Within HSE06, a Ta–H defect pair (Ta_Zr–H_i) in monoclinic ZrO2 (most stable geometry for each charge state) (remark: the supercell may bias an open shell's anisotropy; not checked against measurements) is found to have a lowest principal value of the elastic dipole (positive if it expands the crystal) (charge -1, Fermi level at the valence band top) of -6.8 eV, a middle principal value of the elastic dipole (positive if it expands the crystal) (charge -1, Fermi level at the valence band top) of 1.0 eV and a highest principal value of the elastic dipole (positive if it expands the crystal) (charge -1, Fermi level at the valence band top) of 4.0 eV.

Within r2SCAN, a Mn interstitial defect in zinc blende SiGe (atomically ordered alloy, minimum-energy site along the migration pathway) (remark: not checked against measurements) is found to have a lowest principal value of the elastic dipole (positive if it expands the crystal) (charge 0) of 1.8 eV, a middle principal value of the elastic dipole (positive if it expands the crystal) (charge 0) of 1.8 eV and a highest principal value of the elastic dipole (positive if it expands the crystal) (charge 0) of 4.2 eV.

A Hf–Hf defect pair (Hf_La–Hf_La) in hexagonal La2O3 [P-3m1] (most stable geometry for each charge state) was studied in HSEsol (remark: depends on the cell's size; not checked against measurements), where its lowest principal value of the elastic dipole (positive if it expands the crystal) (charge +2, Fermi level at the valence band top) equals -14.8 eV, its middle principal value of the elastic dipole (positive if it expands the crystal) (charge +2, Fermi level at the valence band top) equals -12.5 eV and its highest principal value of the elastic dipole (positive if it expands the crystal) (charge +2, Fermi level at the valence band top) equals 2.0 eV.

Within r2SCAN, interstitial Sb in zinc-blende GaAs [F-43m] (in the lowest form on its migration path) (remark: a rival form or path lies close; this method missed its lab check) is found to have a lowest principal value of the elastic dipole (positive if it expands the crystal) (charge +1, Fermi level at the valence band top) of 12.5 eV, a middle principal value of the elastic dipole (positive if it expands the crystal) (charge +1, Fermi level at the valence band top) of 15.8 eV and a highest principal value of the elastic dipole (positive if it expands the crystal) (charge +1, Fermi level at the valence band top) of 27.1 eV.

A Ba–Ti defect pair (Ba_Hf–Ti_Hf) in monoclinic HfO2 [P2_1/c] (most stable geometry for each charge state) was studied in DD-r2SCAN (remark: not checked against measurements), where its lowest principal value of the elastic dipole (positive if it expands the crystal) (charge -2, Fermi level at the valence band top) equals 14.4 eV, its middle principal value of the elastic dipole (positive if it expands the crystal) (charge -2, Fermi level at the valence band top) equals 20.1 eV and its highest principal value of the elastic dipole (positive if it expands the crystal) (charge -2, Fermi level at the valence band top) equals 38.8 eV.

Within r2SCAN, a Pt–O defect pair (Pt_Si–O_i) in diamond cubic Si [Fd-3m] (most stable geometry for each charge state) is found to have a lowest principal value of the elastic dipole (positive if it expands the crystal) (charge -1, Fermi level at the valence band top) of -2.9 eV, a middle principal value of the elastic dipole (positive if it expands the crystal) (charge -1, Fermi level at the valence band top) of 2.0 eV and a highest principal value of the elastic dipole (positive if it expands the crystal) (charge -1, Fermi level at the valence band top) of 19.3 eV.

A Zn–Zr defect pair (Zn_Al–Zr_Al) in wurtzite AlN [P6_3mc] (most stable geometry for each charge state) was studied in HSE06 (remark: not checked against measurements), where its lowest principal value of the elastic dipole (positive if it expands the crystal) (charge +1, Fermi level at the valence band top) equals 15.0 eV, its middle principal value of the elastic dipole (positive if it expands the crystal) (charge +1, Fermi level at the valence band top) equals 16.9 eV and its highest principal value of the elastic dipole (positive if it expands the crystal) (charge +1, Fermi level at the valence band top) equals 17.0 eV.

Within r2SCAN, a C–C defect pair (C_O–C_O) in alpha-quartz SiO2 (most stable geometry for each charge state) (remark: the supercell may bias an open shell's anisotropy; depends on the cell's size; not checked against measurements) is found to have a lowest principal value of the elastic dipole (positive if it expands the crystal) (charge -1, Fermi level at the valence band top) of -7.9 eV, a middle principal value of the elastic dipole (positive if it expands the crystal) (charge -1, Fermi level at the valence band top) of 1.3 eV and a highest principal value of the elastic dipole (positive if it expands the crystal) (charge -1, Fermi level at the valence band top) of 4.0 eV.

Within HSEsol, Hf on Al's site next to Mg on Al's site in θ-Al2O3 [C2/m] (in its lowest form at each charge) (remark: the supercell may bias an open shell's anisotropy; not checked against measurements) is found to have a lowest principal value of the elastic dipole (positive if it expands the crystal) (charge +1, Fermi level at the valence band top) of 16.9 eV, a middle principal value of the elastic dipole (positive if it expands the crystal) (charge +1, Fermi level at the valence band top) of 22.8 eV and a highest principal value of the elastic dipole (positive if it expands the crystal) (charge +1, Fermi level at the valence band top) of 24.9 eV.

A Ga–Li defect pair (Ga_Mg–Li_Mg) in magnesium oxide (MgO) [Fm-3m] (most stable geometry for each charge state) was studied in HSEsol (remark: the supercell may bias an open shell's anisotropy; not checked against measurements), where its lowest principal value of the elastic dipole (positive if it expands the crystal) (charge +1, Fermi level at the valence band top) equals -2.0 eV, its middle principal value of the elastic dipole (positive if it expands the crystal) (charge +1, Fermi level at the valence band top) equals -1.5 eV and its highest principal value of the elastic dipole (positive if it expands the crystal) (charge +1, Fermi level at the valence band top) equals 0.4 eV.

Within r2SCAN, a vacancy of Si next to interstitial F in 4H-SiC [P63mc] (in its lowest form at each charge) (remark: not checked against measurements) is found to have a lowest principal value of the elastic dipole (positive if it expands the crystal) (charge -2, Fermi level at the valence band top) of 7.3 eV, a middle principal value of the elastic dipole (positive if it expands the crystal) (charge -2, Fermi level at the valence band top) of 10.2 eV and a highest principal value of the elastic dipole (positive if it expands the crystal) (charge -2, Fermi level at the valence band top) of 19.6 eV.

A Br interstitial defect in rhombohedral LaAlO3 (in the lowest-energy configuration along its migration path) was studied in HSE06 (remark: rough, as the host's stress is far from linear; a rival form or path lies close; depends on the cell's size; not checked against measurements), where its lowest principal value of the elastic dipole (positive if it expands the crystal) (charge +1, Fermi level at the valence band top) equals 32.1 eV, its middle principal value of the elastic dipole (positive if it expands the crystal) (charge +1, Fermi level at the valence band top) equals 38.3 eV and its highest principal value of the elastic dipole (positive if it expands the crystal) (charge +1, Fermi level at the valence band top) equals 54.7 eV.

Within PBEsol, a Ta interstitial defect in zircon-type HfSiO4 (in the lowest-energy configuration along its migration path) (remark: a rival form or path lies close; the supercell may bias an open shell's anisotropy; not checked against measurements) is found to have a lowest principal value of the elastic dipole (positive if it expands the crystal) (charge +2, Fermi level at the valence band top) of 12.0 eV, a middle principal value of the elastic dipole (positive if it expands the crystal) (charge +2, Fermi level at the valence band top) of 14.0 eV and a highest principal value of the elastic dipole (positive if it expands the crystal) (charge +2, Fermi level at the valence band top) of 31.0 eV.

S on P's site next to a vacancy of P in zinc-blende GaP [F-43m] (in the lowest form on its migration path) was studied in r2SCAN (remark: a rival form or path lies close; not checked against measurements), where its lowest principal value of the elastic dipole (positive if it expands the crystal) (charge -2, Fermi level at the valence band top) equals -13.4 eV, its middle principal value of the elastic dipole (positive if it expands the crystal) (charge -2, Fermi level at the valence band top) equals 1.6 eV and its highest principal value of the elastic dipole (positive if it expands the crystal) (charge -2, Fermi level at the valence band top) equals 3.4 eV.

An Al–Al defect pair (Al_Ge–Al_Ge) in rutile GeO2 (most stable geometry for each charge state) was studied in r2SCAN (remark: the pair may not be bound; not checked against measurements), where its lowest principal value of the elastic dipole (positive if it expands the crystal) (charge -2, Fermi level at the valence band top) equals -0.9 eV, its middle principal value of the elastic dipole (positive if it expands the crystal) (charge -2, Fermi level at the valence band top) equals 0.9 eV and its highest principal value of the elastic dipole (positive if it expands the crystal) (charge -2, Fermi level at the valence band top) equals 1.1 eV.

Within HSE06, Ag on Zn's site next to a vacancy of S in zinc-blende ZnS [F-43m] (in its lowest form at each charge) (remark: not checked against measurements) is found to have a lowest principal value of the elastic dipole (positive if it expands the crystal) (charge +1, Fermi level at the valence band top) of 7.2 eV, a middle principal value of the elastic dipole (positive if it expands the crystal) (charge +1, Fermi level at the valence band top) of 11.7 eV and a highest principal value of the elastic dipole (positive if it expands the crystal) (charge +1, Fermi level at the valence band top) of 11.7 eV.

Within HSE06, Mn on Ga's site next to interstitial H in wurtzite GaN [P63mc] (in its lowest form at each charge) (remark: the pair may not be bound; not checked against measurements) is found to have a lowest principal value of the elastic dipole (positive if it expands the crystal) (charge +2, Fermi level at the valence band top) of 8.5 eV, a middle principal value of the elastic dipole (positive if it expands the crystal) (charge +2, Fermi level at the valence band top) of 8.5 eV and a highest principal value of the elastic dipole (positive if it expands the crystal) (charge +2, Fermi level at the valence band top) of 11.3 eV.

An Ag–N defect pair (Ag_Zn–N_O) in zincite (ZnO) (most stable geometry for each charge state) was studied in r2SCAN (remark: not checked against measurements), where its lowest principal value of the elastic dipole (positive if it expands the crystal) (charge -1, Fermi level at the valence band top) equals 4.9 eV, its middle principal value of the elastic dipole (positive if it expands the crystal) (charge -1, Fermi level at the valence band top) equals 7.3 eV and its highest principal value of the elastic dipole (positive if it expands the crystal) (charge -1, Fermi level at the valence band top) equals 7.3 eV.

Within HSE06, a C–Si defect pair (C_As–Si_Al) in zinc blende AlAs [F-43m] (most stable geometry for each charge state) (remark: not checked against measurements) is found to have a lowest principal value of the elastic dipole (positive if it expands the crystal) (charge 0) of -17.8 eV, a middle principal value of the elastic dipole (positive if it expands the crystal) (charge 0) of -16.3 eV and a highest principal value of the elastic dipole (positive if it expands the crystal) (charge 0) of -16.3 eV.

Within HSE06, a Be–Ti defect pair (Be_Ga–Ti_Ga) in β-Ga2O3 [C2/m] (most stable geometry for each charge state) (remark: not checked against measurements) is found to have a lowest principal value of the elastic dipole (positive if it expands the crystal) (charge 0) of -9.7 eV, a middle principal value of the elastic dipole (positive if it expands the crystal) (charge 0) of -7.2 eV and a highest principal value of the elastic dipole (positive if it expands the crystal) (charge 0) of -5.9 eV.

A C–C defect pair (C_N–C_N) in sinoite (Si2N2O) (most stable geometry for each charge state) was studied in HSE06 (remark: the supercell may bias an open shell's anisotropy; not checked against measurements), where its lowest principal value of the elastic dipole (positive if it expands the crystal) (charge -1, Fermi level at the valence band top) equals 7.5 eV, its middle principal value of the elastic dipole (positive if it expands the crystal) (charge -1, Fermi level at the valence band top) equals 10.2 eV and its highest principal value of the elastic dipole (positive if it expands the crystal) (charge -1, Fermi level at the valence band top) equals 14.8 eV.

Within HSE06, a Na–vacancy defect pair (Na_Ca–Vac_F) in fluorite CaF2 (most stable geometry for each charge state) (remark: the supercell may bias an open shell's anisotropy; not checked against measurements) is found to have a lowest principal value of the elastic dipole (positive if it expands the crystal) (charge -1, Fermi level at the valence band top) of 2.9 eV, a middle principal value of the elastic dipole (positive if it expands the crystal) (charge -1, Fermi level at the valence band top) of 3.2 eV and a highest principal value of the elastic dipole (positive if it expands the crystal) (charge -1, Fermi level at the valence band top) of 3.2 eV.

Within DD-r2SCAN, a F–vacancy defect pair (F_O–Vac_O) in zircon-type ZrSiO4 (most stable geometry for each charge state) (remark: not checked against measurements) is found to have a lowest principal value of the elastic dipole (positive if it expands the crystal) (charge -1, Fermi level at the valence band top) of -3.5 eV, a middle principal value of the elastic dipole (positive if it expands the crystal) (charge -1, Fermi level at the valence band top) of -1.8 eV and a highest principal value of the elastic dipole (positive if it expands the crystal) (charge -1, Fermi level at the valence band top) of 5.1 eV.

Within r2SCAN, a B–Li defect pair (B_Be–Li_Be) in wurtzite BeO [P6_3mc] (most stable geometry for each charge state) (remark: the pair may not be bound; not checked against measurements) is found to have a lowest principal value of the elastic dipole (positive if it expands the crystal) (charge -2, Fermi level at the valence band top) of 3.7 eV, a middle principal value of the elastic dipole (positive if it expands the crystal) (charge -2, Fermi level at the valence band top) of 16.2 eV and a highest principal value of the elastic dipole (positive if it expands the crystal) (charge -2, Fermi level at the valence band top) of 27.3 eV.